Task: estimate the r²SCAN result for an O atom (bonded to 3 In and 1 Zn; 3.87 Å from the defect) at an O vacancy (charge +2; the missing O was bonded to 3 In and 1 Zn; nearest metals Zn at 2.1 Å, In at 2.5 Å, In at 2.6 Å, In at 2.8 Å and Zn at 3.1 Å) in amorphous phase of In-Ga-Zn-O with 5:1:3 cation stoichiometry (remark: such values missed their lab check; a learned potential made the glass; includes a lasting rearrangement of the glass).
Answer: ¹⁷O quadrupolar coupling constant C_Q 1.14 MHz and electric-field-gradient (EFG) asymmetry η 0.86

Q: What does r²SCAN-D4//ωB97X-D3(BJ) give for the gas-phase abstraction Al(C2H5)3 + F → Al(CH3CH)(C2H5)2 + HF?
A: The enthalpy change from reactants to products at 298 K is -188.7 kJ mol⁻¹.

Q: What does PBEsol ΔSCF on HSE06 geometries give for a Ge atom (bonded to 1 Si at 2.43 Å and 2 Ge at 2.46 to 2.61 Å; 2.0 Å from the defect's centre; 4.9 Å into the Si0.5Ge0.5 from the interface) at a Si vacancy (charge -1; spin moment 1 μB; 3.5 Å into the Si0.5Ge0.5 from the interface) in a stack of Si₀.₅Ge₀.₅ grown pseudomorphically on Si(001) (remark: atoms' shifts narrowly missed their lab check; one small model of the interface; the mean of any spin-split line; includes a move of the unpaired electrons, which photoemission may not show)?
A: The ΔBE (Ge 2p, same atom, with defect minus without) is -0.39 eV.

Task: estimate the PW6B95-D3(BJ)//ωB97X-D3(BJ) result for the gas-phase ligand exchange InF3 + Si(CH3)3(N(CH3)2) → In(N(CH3)2)F2 + SiF(CH3)3 (remark: not checked against measurements).
Answer: ΔH‡ (298 K, singlet path, vs. separated reactants) -64.6 kJ mol⁻¹

Task: estimate the r²SCAN on r²SCAN+rVV10 geometries result for a surface Si atom (bonded to 3 Co and 2 Si, and to Cl and W of the adsorbate; level with the adsorbate-free surface's top heavy atom; one of 2 alike) beside intact adsorbed WCl5 on bare CoSi2(111), ending in a Si-Co-Si trilayer (coverage 0.91 per nm²) (remark: may be in another magnetic state; at best metastable, as a reacted form is lower).
Answer: ground-state q_Bader(Si) 0.83 e and Q_Bader of Si (final state, incl. core-hole charge) -0.09 e

Task: estimate the HSE06 on r²SCAN geometries result for an H atom (neighbours Ga at 1.59 Å (which has 3 O), Ga at 1.92 Å (4 O); nearest O at 2.36 and 2.48 Å) at an O vacancy holding two H (charge 0; as two H on metals; the missing O was bonded to 2 Ga and 1 Zn; nearest metals Ga at 1.6 Å, Ga at 2.1 Å, Zn at 2.1 Å, Ga at 3.2 Å and In at 3.5 Å) in amorphous In-Ga-Zn oxide (In:Ga:Zn = 10:1:1) (remark: such values missed their lab check, which had only other elements; a learned potential made the glass; includes a lasting rearrangement of the glass).
Answer: ²H C_Q 0.087 MHz and electric-field-gradient (EFG) asymmetry η 0.12

Task: estimate the HSE06 on r²SCAN+rVV10 geometries result for an unsupported 8-cation-layer (101) slab cleaved from ferroelectric o-ZrO₂ (Pca21) (c as the polar axis, 3 surface oxygen exchanged one-for-one for NH on each side per 37 Å² cell) (remark: not checked against measurements; includes the effect of the field from its faces' net charge; it may have no barrier to the lower form; only metastable).
Answer: surface excess energy per unit area, averaged over the top and bottom surfaces and referenced to the crystal and free NH₃ and H₂O at 0 K 2.914 J/m2 and energy measured from bulk monoclinic (P21/c) and reservoirs of free NH₃ and H₂O at 0 K 905.7 meV per cation

Task: estimate the r²SCAN result for the CsCl-type RuAl(110) / 12.7 N atoms per nm² / CsCl-type RuAl(110) junction (listed from the bottom up, close-packed rows parallel) (remark: an idealized interface; a lower structure may exist).
Answer: Q_Bader/A of the N -22.4 e/nm²

Task: estimate the harmonic transition-state theory on RPBE//rev-vdW-DF2 result for the loss of one H atom from adsorbed CH₃CH₂OH to the Rh(111) surface, leaving CH₂CH₂OH* and H*, at a fluorine precoverage of 9.9 atoms per nm² (slab area 1.01 × 10⁻¹⁴ cm² per cell).
Answer: log10(k_1/s⁻¹), forward step, T = 200 °C -2.1, log10(k_1/s⁻¹), forward step, T = 300 °C 0.3, log10(k_1/s⁻¹), forward step, T = 400 °C 2.0 and log10 of the backward rate constant in site⁻¹ s⁻¹ at 300 °C and unit coverages 10.3

Task: estimate the binary-encounter-Bethe (BEB) theory on G0W0 levels//ωB97X-D3(BJ) result for gaseous CuF(vtms) (name: fluoro(vinyltrimethylsilane)copper) (remark: not checked against measurements).
Answer: electron-impact ionization rate constant (Maxwellian EEDF, T_e = 2 eV) 3.4e-16 m³/s, electron-impact ionization rate constant (Maxwellian EEDF, T_e = 3 eV) 3.2e-15 m³/s, electron-impact ionization rate constant (Maxwellian EEDF, T_e = 5 eV) 2.3e-14 m³/s and electron-impact ionization rate constant (Maxwellian EEDF, T_e = 10 eV) 1.3e-13 m³/s

Task: estimate the r²SCAN result for O-site S in β-gallium sesquioxide (charge +4, on the O site with 3 Ga at 1.84 to 1.94 Å, atom: S with 2 O at 1.58 to 1.59 Å and 2 Ga at 2.39 to 2.40 Å, part of the defect) (remark: metastable, as the same atoms form a lower defect).
Answer: S Bader charge q (ground state) 1.22 e

Q: What does rev-vdW-DF2 give for CH3CHCH2 adsorbed on Al/Rh-terminated RhAl(110) precovered with 5.9 Al(CH3) per nm² (1.01 nm² cell)?
A: The net QTAIM charge on the adsorbate is 0.00 e, the ΔWF on adsorption is -0.01 eV and the harmonic ν_max of the adsorbate is 3123 1/cm.

Task: estimate the r²SCAN+rVV10//rev-vdW-DF2 result for Ti(C6H6)2 adsorbed on Si/Ti-terminated C54-TiSi2(131) (axes a < b < c) (remark: the same calculation in rev-vdW-DF2 missed its lab check on binding energies).
Answer: ΔG_ads (harmonic approximation, 200 °C, 10 Pa) -0.20 eV, ΔG_ads (harmonic approximation, 300 °C, 10 Pa) 0.06 eV and ΔG_ads (harmonic approximation, 400 °C, 10 Pa) 0.31 eV

Task: estimate the r²SCAN+rVV10 result for the band of the bend of IrH bonded to 9 Ir (the lower in wavenumber of 2 such; one mode per cell) at the reacting site after the step H2O → OH* + H* (H2O dissociates at a bond to H) on bare Ir(111) surface (computational cell 1.0 nm² in area) (remark: not checked against measurements; the product may have lower forms).
Answer: out-of-plane IR intensity per cell 0.0 km/mol

Task: estimate the r²SCAN on HSE06 geometries result for Al-site Os in wurtzite aluminium nitride (P6₃mc, #186) (charge +2, spin 1/2, about Cs symmetry, nucleus: Al with 4 N at 1.85 to 1.98 Å, 2.99 Å from the atom with the most spin, mean of 2 alike).
Answer: aluminum-27 nuclear quadrupole coupling eQV_zz/h 11.3 MHz and spin-up minus spin-down electron count in the atom's Voronoi cell 0.011 electrons

Q: What does optB88-vdW//rev-vdW-DF2 give for SiH2CH3 adsorbed on Si-terminated tetragonal MoSi2(112) precovered with 3.6 (Cp) per nm² (slab area 1.65 × 10⁻¹⁴ cm² per cell) (remark: the same calculation in rev-vdW-DF2 missed its lab check on clean surfaces; the layer rearranges into a higher form than its reference, and a lower one may exist; the search may have missed a lower arrangement of the layer)?
A: The E_form (ref. CH₄(g), SiH₄(g), H₂(g)) is 0.20 eV.

Task: estimate the transition-state theory on RPBE with r²SCAN+rVV10's prefactor result for a single Ti adatom on W(110) under 1.5% of biaxial compression (remark: not checked against measurements).
Answer: single-path hopping rate in the most favorable direction at 25 °C 61000 s⁻¹, single-path hopping rate in the most favorable direction at 100 °C 2.2e+06 s⁻¹, single-path hopping rate in the most favorable direction at 250 °C 1.3e+08 s⁻¹ and single-path hopping rate in the most favorable direction at 400 °C 1.2e+09 s⁻¹

Task: estimate the BEEF-vdW on rev-vdW-DF2 geometries result for an ordered monolayer of the phosphonic acid C6H7O3P (R-PO(OH)2 → RPO3H* + ½ H2, R = phenyl) on pristine Cu(110) (remark: this kind of calculation missed its lab check; at one density or more, a proton has passed between the heads, so the equation gives their average form).
Answer: SAM packing density with the lowest energy per adsorbate (3.19 vs 3.72 vs 4.46) 3.72 molecules/nm²

Q: What does DD-r²SCAN give for B on Si's site next to N on O's site in α-quartz SiO2 (P3221) (in its lowest form at each charge) (remark: the spin is unsure; the supercell may bias an open shell's anisotropy; not checked against measurements)?
A: The slope of the defect formation energy versus biaxial strain in the (001) plane (tensile positive) for charge state 0 is 24 meV/%, the strain derivative of the defect formation energy for uniaxial stress along [100] (tensile strain positive), charge state 0, minimum over defect orientations is -3 meV/% and the dE_f/dε for uniaxial stress ∥ [100] (ε > 0 in tension, q = 0, max. over orientations) is 31 meV/%.

Q: What does transition-state theory on r²SCAN+rVV10 give for the reaction O-H* + ZnMe2 → O-ZnMe* + CH4 (first ligand exchange) on hydroxylated α-Al₂O₃(0001), with 15.3 bridging OH per nm² (simulation box cross-sectional area: 1.37 nm2) (remark: this method missed its lab check on barriers)?
A: The decadic logarithm of the unimolecular rate constant (s⁻¹) for reaction of the adsorbed complex at 300 °C is 7.2 and the decadic logarithm of the unimolecular rate constant (s⁻¹) for reaction of the adsorbed complex at 400 °C is 8.1.

Q: What does r²SCAN-D4/SMD//B3LYP-D4 give for the aqueous cleavage of the Sn-O bond of Sn(OH)3-OGa(OH)2(H2O) (a cluster model of an oxide of In, Ga, Zn or Sn, such as IGZO or ITO) by oxalic acid (3 additional explicit H₂O, etchant at 1 mol L⁻¹, path starting with binding of the new group at the metal center) (remark: this method missed its lab check; the change with temperature is unreliable; rough, as its top isn't a saddle; the metal has fewer neighbors than in many solids, so may react far more easily than its film; the metal may hold too few waters; ωB97M-V's barriers on metals are below measured ones; forms with a further bridge, which can be much lower, were left out)?
A: The log10 of the per-bond transition state theory rate in s⁻¹ at 80 °C in 1 M etchant is 4.6.

Q: What does DD-r²SCAN give for Mg on Sc's site next to Mg on Sc's site in cubic Sc2O3 (Ia-3) (in its lowest form at each charge) (remark: the pair may not be bound; not checked against measurements)?
A: The ε(0/2−) − E_v is 1.80 eV, the pressure coefficient of the (0/-2) transition level relative to the valence band maximum is 5 meV/GPa and the ∂(E_CBM − ε(0/-2))/∂P is 3 meV/GPa.

Q: What does ωB97M-V/SMD//B3LYP-D4 with 12 explicit outer waters and a learned potential's vibrations give for the aqueous conversion of [Zr(C2H3O2)(OH)2(H2O)5]⁺ (dodecahedral, singlet, ligand bound by 1 carboxyl O) to [Zr(C2H3O2)(OH)2(H2O)4]⁺ (dodecahedral, singlet, ligand bound by 2 carboxyl O) (balanced by liquid water; ligand, in any protonation state: acetate) (remark: not checked against measurements; unsure by about 10 kJ/mol)?
A: The ΔG⦵ at 25 °C is 10.0 kJ mol⁻¹.

Q: What does RPBE give for diffusion of the pair of substitutional Ge and a vacancy on Ni sites along the Σ5 (310)[001] symmetric tilt grain boundary in CsCl-type NiAl (remark: not checked against measurements; a lower path may exist)?
A: The diffusion barrier along [001] is 1.06 eV.